According to r2SCAN+rVV10, Y8P3Te3Se [R-3m] has a density of states at the Fermi level with spin-orbit coupling of 0.38 per eV per atom.
At the r²SCAN level, RhPdSn4 [P4/mmm] shows a density of states at the Fermi level with spin-orbit coupling of 0.36 per eV per atom.
At the r2SCAN+rVV10 level, Na2MnCrTe4 [P2/m] shows a density of states at the Fermi level with spin-orbit coupling of 0.30 per eV per atom.
At the r²SCAN level, Zr2Rh3Pt3 [Pmmm] shows a density of states at the Fermi level with spin-orbit coupling of 0.71 per eV per atom and a cohesion energy calculated with SO coupling of 6.26 eV/atom.
According to r²SCAN, TaFe4Co [F-43m] has a density of states at the Fermi level with spin-orbit coupling of 1.05 per eV per atom and a cohesion energy calculated with SO coupling of 5.06 eV/atom.
At the r²SCAN level, TaAl10 [Fd-3m] shows a density of states at the Fermi level with spin-orbit coupling of 0.37 per eV per atom and a cohesion energy calculated with SO coupling of 4.02 eV/atom.
At the r²SCAN level, Ba3Au3Sn8 [C2/m] shows a density of states at the Fermi level with spin-orbit coupling of 0.31 per eV per atom.
According to r2SCAN+U, Bi2MgCoO6 [P21/c] has a density of states at the Fermi level with spin-orbit coupling of 0.35 per eV per atom.